Computed values

When hexagonal MoP (+1% biaxial strain in the (0001) plane) is calculated with OFR2, the D(E) averaged from about 0.2 eV below to about 0.2 eV above EF is 0.424 states/eV per atom, the average band velocity magnitude at EF is 5.761 10⁵ m/s, the ΔE vs. the undeformed cell is 3.234 meV per atom and the average in-plane stress (tensile positive) is 3.778 GPa.

We ran HSE on HfZrTa2Si2 (I4mm, No. 107) and found that its D(E) averaged from about 0.2 eV below to about 0.2 eV above EF is 0.325 states/eV per atom, its GH is 80.85 GPa, its E_Hill is 209.5 GPa, its elastic stiffness coefficient c11 is 224.3 GPa, its elastic stiffness coefficient c12 is 186.1 GPa and its elastic stiffness coefficient c13 is 90.05 GPa.

We ran GAM on Ra2YMoO6 (Fm-3m, No. 225) (-0.75% biaxial strain in the (001) plane) and found that its D(E) averaged from about 0.2 eV below to about 0.2 eV above EF is 0.449 states/eV per atom, its ΔE vs. the undeformed cell is 1.698 meV per atom and its average in-plane stress (tensile positive) is -1.975 GPa.

When TiIn (P4/mmm, No. 123) is calculated with optB88-vdW, the D(E) averaged from about 0.2 eV below to about 0.2 eV above EF is 0.833 states/eV per atom, the average band velocity magnitude at EF is 3.526 10⁵ m/s, the direction-averaged ωp is 4.072 eV, the in-plane Drude plasma frequency is 4.401 eV, the free-carrier plasma energy in the c direction is 3.319 eV and the ρ0λ averaged over transport directions is 11.84 10⁻¹⁶ Ω m².

When CuSn4 (Ccce, No. 68) is calculated with HISS, the D(E) averaged from about 0.2 eV below to about 0.2 eV above EF is 0.357 states/eV per atom.

We ran DFT-LDA on Hf2Ta2CN2 (Imm2, No. 44) and found that its D(E) averaged from about 0.2 eV below to about 0.2 eV above EF is 0.360 states/eV per atom.

We ran GAM on HfPtNiSi2 (I-4m2, No. 119) and found that its D(E) averaged from about 0.2 eV below to about 0.2 eV above EF is 0.556 states/eV per atom, its GH is 82.33 GPa, its E_Hill is 218.8 GPa, its elastic stiffness coefficient c11 is 245.5 GPa, its elastic stiffness coefficient c12 is 202.3 GPa and its elastic stiffness coefficient c13 is 167.6 GPa.

When HfZr3C (Pm-3m, No. 221) (on the lattice of HfZr3O) is calculated with GGA-PBEsol, the D(E) averaged from about 0.2 eV below to about 0.2 eV above EF is 1.027 states/eV per atom.

When LiNi7 (Fm-3m, No. 225) is calculated with r²SCAN, the D(E) averaged from about 0.2 eV below to about 0.2 eV above EF is 0.880 states/eV per atom, the spin polarisation near the Fermi level is -68.98 % and the highest spin moment of any atom is 0.716 μ_B.

We ran r2SCAN+rVV10 on Ir2Al3 (P-3m1) and found that its D(E) averaged from about 0.2 eV below to about 0.2 eV above EF is 0.498 states/eV per atom.

We ran rMS-RPBEl on CuAs (P-3m1, No. 164) and found that its D(E) averaged from about 0.2 eV below to about 0.2 eV above EF is 0.390 states/eV per atom and its average band velocity magnitude at EF is 7.255 10⁵ m/s.

We ran HSE12s on B3AlAsSb3 (P3m1, No. 156) and found that its D(E) averaged from about 0.2 eV below to about 0.2 eV above EF is 0.113 states/eV per atom.